With DFT (r2SCAN), we obtain for an O atom (bonded to 1 Ga and 2 Zn; 3.44 Å from the defect) at an O vacancy (charge 0; the missing O was bonded to 4 Zn; nearest metals Zn at 1.3 Å, Zn at 1.7 Å, Zn at 1.8 Å, Zn at 2.9 Å and Zn at 3.5 Å) in amorphous GaZnO_x (Ga/Zn = 1/5) (remark: not checked against measurements; a learned potential made the glass; with the core hole its sign may differ) an initial-state O 1s binding-energy shift (relative to its element's mean in the defect-free film) of -0.25 eV and an initial-state O 1s binding-energy shift (relative to the same atom without the defect) of 0.03 eV. Calculations on an O atom (bonded to 1 In, 2 Ga and 1 Zn; 2.93 Å from the defect) at interstitial H (charge +1; as a hydroxyl; nearest metals Ga at 2.5 Å, Ga at 2.6 Å, Ga at 2.6 Å, Ga at 3.1 Å and Ga at 3.2 Å) in amorphous In-Ga-Zn oxide (In:Ga:Zn = 1:4:1) with DFT (r2SCAN) (remark: not checked against measurements; a learned potential made the glass; without the cell's charged background, about 0.2 eV higher per unit of positive charge; with the core hole its sign may differ) yield an initial-state O 1s binding-energy shift (relative to its element's mean in the defect-free film) of -0.06 eV and an initial-state O 1s binding-energy shift (relative to the same atom without the defect) of -0.03 eV. With DFT (r2SCAN), we obtain for an O atom (bonded to 3 Ga; to 4 Ga without the defect; 2.17 Å from the defect) at an O vacancy with one H 4.3 Å away (charge +1; as H on metal; the missing O was bonded to 3 Ga and 1 Zn; the metals nearest to the vacant site are Ga at 2.1 Å, Zn at 2.2 Å, Ga at 2.4 Å, Ga at 2.5 Å and Ga at 3.1 Å) in low-density a-InGaZnO4 model with ρ = 5.53 g·cm⁻³ (remark: not checked against measurements; a learned potential made the glass; the structure isn't a minimum in HSE06; without the cell's charged background, about 0.2 eV higher per unit of positive charge; with the core hole its sign may differ) an initial-state O 1s binding-energy shift (relative to its element's mean in the defect-free film) of 0.89 eV and an initial-state O 1s binding-energy shift (relative to the same atom without the defect) of 0.49 eV. Calculations on an O atom (bonded to 3 Ga; 3.99 Å from the defect) (the higher in shift of 2 such) at interstitial H (charge +1; as a hydroxyl; nearest metals Ga at 2.3 Å, Ga at 2.4 Å, Ga at 2.5 Å, Ga at 2.6 Å and Ga at 3.4 Å) in amorphous GaZnO_x (Ga/Zn = 5/1) with DFT (r2SCAN) (remark: not checked against measurements; a learned potential made the glass; includes a lasting rearrangement of the glass; without the cell's charged background, about 0.2 eV higher per unit of positive charge; with the core hole its sign may differ) yield an initial-state O 1s binding-energy shift (relative to its element's mean in the defect-free film) of 0.17 eV and an initial-state O 1s binding-energy shift (relative to the same atom without the defect) of 0.17 eV. Calculations on an O atom (neighbours Ga at 1.86 Å (which has 5 O), Ga at 1.92 Å (3 O), In at 2.21 Å (6 O); 2.36 Å from the defect) at an O vacancy with one H 2.9 Å away (charge -1; as H on metal; the missing O was bonded to 1 In and 2 Ga; the metals nearest to the vacant site are Ga at 1.4 Å, Ga at 1.6 Å, In at 2.2 Å, Ga at 2.8 Å and Ga at 3.5 Å) in a-InGaZnO (In:Ga:Zn = 2:3:1) with DFT (r2SCAN) (remark: not checked against measurements; a learned potential made the glass; metals trap two of the electrons, and in HSE06 such forms are almost never as stable as charge +1; without the cell's charged background, about 0.2 eV higher per unit of positive charge; with the core hole its sign may differ) yield an initial-state O 1s binding-energy shift (relative to its element's mean in the defect-free film) of -0.57 eV and an initial-state O 1s binding-energy shift (relative to the same atom without the defect) of -0.64 eV.